Simulation summary

[transition-state theory on ωB97M-V//r2SCAN+rVV10] 2×1-reconstructed Si(100) with both atoms of each dimer terminated by one Cl apiece, Si2H6 adsorbed, 1.18 nm² cell, gas at 10 Pa (remark: not checked against measurements; a lower, reacted state exists): log10(θ) at adsorption-desorption equilibrium for the intact molecule, 250 °C, reactions ignored = -8.7
[r2SCAN meta-GGA] amorphous InGaZnO4 generated with a cooling rate of 270 K/ps, O atom (bonded to 3 In and 1 Ga; 2.87 Å from the defect) at interstitial H (charge -1; as a hydroxyl; nearest metals Ga at 2.2 Å, In at 2.6 Å, In at 2.6 Å, Zn at 2.9 Å and In at 3.4 Å) (remark: such values missed their lab check; a learned potential made the glass; it may ionize in a larger cell; metals trap two of the electrons, and in HSE06 such forms are almost never as stable as charge +1): ¹⁷O NMR quadrupolar coupling parameter C_Q = -2.08 MHz, quadrupolar asymmetry parameter η_Q = 0.59
[ωB97M-V//r2SCAN+rVV10] a-Al2O3 (7.2 OH/nm²), H2 adsorbed on a full inhibitor layer of benzotriazole (bound by benzotriazole + OH* → C6H4N3* + H2O; 3.6 per nm²), 1.11 nm² cell (remark: r2SCAN+rVV10 missed its lab check on layers' densities and losses; includes a surface proton's move; one patch of a glass that a learned potential made; the slab has a lower form): molecular E_ads, negative for exothermic adsorption = -0.20 eV
[r2SCAN meta-GGA] amorphous mixed oxide of indium, gallium and zinc in the atomic proportions 4:1:1, O atom (bonded to 2 In, 1 Ga and 1 Zn; 3.68 Å from the defect) at an O vacancy holding one H (charge +1; as H on metal; the missing O was bonded to 4 In; nearest metals In at 2.0 Å, In at 2.3 Å, In at 2.6 Å, In at 2.6 Å and In at 3.5 Å) (remark: such values missed their lab check; a learned potential made the glass): ¹⁷O NMR quadrupolar coupling parameter C_Q = -1.63 MHz, quadrupolar asymmetry parameter η_Q = 0.20
[harmonic transition-state theory on r2SCAN+rVV10//rev-vdW-DF2] splitting of Ti(HCl)(NH2)Cl* into Ti(NH2)Cl* + HCl* on the mixed nitrogen/titanium-terminated TiN(100) surface (remark: the same calculation in rev-vdW-DF2 missed its lab check on barriers; freeing the products takes more than this barrier; a reactant or product has no intact minimum; further bonds break past the saddle): log10(k_f/s⁻¹) at 200 °C = 12.0, log10(k_f/s⁻¹) at 300 °C = 12.1, log10(k_f/s⁻¹) at 400 °C = 12.2
[r2SCAN ΔSCF on r2SCAN+rVV10 geometries] ZnO(0001) (wurtzite, hydroxylated, 5.6 bridging OH/nm²), surface Zn atom (bonded to 3 O, and to N of the adsorbate; 0.7 Å below the adsorbate-free surface's top heavy atom) beside the adsorbed product of the step O-H* + Hf(NMe2)4 → O-Hf(NMe2)3* + HNMe2, coverage 0.92 per nm² (remark: its lab check passed, but had no case like this; the slab has an unscreened polarization field; the slab's own field lowers the top's lines by roughly 0.2 eV against the substrate's; its calibration, in a metal, may not carry over; the product may have lower forms): E_B(Zn 2p3/2) (adsorbate-free surface E_vac = 0, calibrated to one experimental line) = 1024.10 eV
[PBE0-D3(BJ)/SMD//B3LYP-D4] the aqueous cleavage of the Si-O bond of Si(OSiH3)(OH)2-OSiH3 (a cluster model of SiO2) by NH3, 3 further explicit waters, etchant at 1 mol/L, associative path (remark: this method missed its lab check): relative Gibbs energy of intermediate 3 (adduct, 25 °C, separated reactants = 0) = 105.3 kJ/mol, ΔG(TS4) vs. separated reactants (Si–O cleavage, 25 °C) = 115.6 kJ/mol, relative Gibbs energy of the post-reaction complex (25 °C, separated reactants as zero) = 55.8 kJ/mol
[transition-state theory on optB88-vdW//r2SCAN+rVV10] clean (111) facet of Cu, reaction [C2H3O2]* + AlMe2(OiPr) → Me* + [C2H3O2]AlMe(OiPr)* (AlMe2(OiPr) = isopropoxodimethylaluminium) at a full inhibitor layer of acetic acid (bound by AcOH → C2H3O2* + ½ H2; 6.7 per nm²), less one molecule per cell,, 1.48 nm² cell, gas at 10 Pa (remark: not checked against measurements; the product can fall back, so it assumes a further step that takes 1 s; with estimated vibrations): log10(net TOF / s⁻¹) at 150 °C, without competing reactions = 4.3, log10(net TOF / s⁻¹) at 250 °C, without competing reactions = 3.9, log10(net TOF / s⁻¹) at 350 °C, without competing reactions = 2.2
[PBEsol on HSE06 geometries] monoclinic HfO2 in P21/c, #14, point defect Cr_Hf, charge -2, spin 2, about C1 symmetry, nucleus: Cr with 4 O at 1.98 to 2.13 Å, part of the defect and with the most spin: Voronoi spin population of the atom = 3.593 electrons
[r2SCAN+rVV10 on rev-vdW-DF2 geometries] one Ga atom on free-standing monolayer 1H-TaS2 with one S vacancy in the upper face (remark: not checked against measurements; noisy, as this method makes the sheet falsely magnetic): through-layer migration barrier for an atom landing on the upper face, relative to its landing site = 3.30 eV, activation energy for passing through the sheet from below, starting from the landing site = 3.55 eV
[HSE06 on r2SCAN geometries] an extra Be atom in hydrogenated amorphous silicon carbonitride (SiCN:H) with 39% H, charge 0, mean over cells (remark: not checked against measurements; the glass is a bond-switching model; a lower path may be missing): E_m for migration 10 Å away from the lowest-energy site = 3.75 eV
[transition-state theory on r2SCAN+rVV10] clean (110) facet of W, reaction Ta(NMe2)5 → Ta(NMe2)4* + NMe2* (Ta(NMe2)5 = pentakis(dimethylamido)tantalum) at a full inhibitor layer of (dimethylamino)trimethylsilane (bound by SiMe3(NMe2) → SiC5H14N* + ½ H2; 2.0 per nm²), 1.48 nm² cell, gas at 10 Pa (remark: not checked against measurements; a product has no bond to the surface, and might desorb; the inhibitors move aside, over an unknown barrier; with estimated vibrations): log10 of the rate constant of the reverse reaction in s⁻¹ at 250 °C = -2.7
[rev-vdW-DF2] β-Si3N4(0001) functionalized with NH2 at 6.0/nm² and NH at 6.0/nm², band of the antisymmetric Mo-C stretch of C bonded to Mo and O (mixed with the skeletal bend at C bonded to Mo and O; 2 modes per cell) at the reacting site after the step Mo(CO)6 → Mo(CO)5* + CO, 1.5 nm² cell (remark: such values missed their lab check in r2SCAN+rVV10; the product may have lower forms): intensity-weighted ⟨ν̃_harm⟩ = 407 cm^-1
[PBE0-D3(BJ)//ωB97X-D3(BJ)] the gas-phase dissociative ionization e⁻ + WF6(SMe2) → WF5(SMe2)⁺ + F + 2 e⁻ (remark: not checked against measurements): thermochemical threshold E_th(0 K) = 11.66 eV
[ωB97M-V//ωB97X-D3(BJ)] gas-phase dissociation HfCpCl3⁺ → HfCpCl2 + Cl⁺ (remark: not checked against measurements): dissociation energy at 0 K = 8.72 eV
[ωB97X-D3(BJ)] the gas-phase protolysis SiH2Cl2 + HI → SiH2ClI + HCl: Si-I bond length in the first product (bond formed by the reaction) = 2.41 angstrom, Mayer bond order of the new Si-I bond in the first product = 1.18, Hirshfeld charge of Si in the first product = 0.30 e, newly formed H–Cl bond distance in product 2 = 1.28 angstrom, H-Cl Mayer BO (bond formed, product 2) = 0.99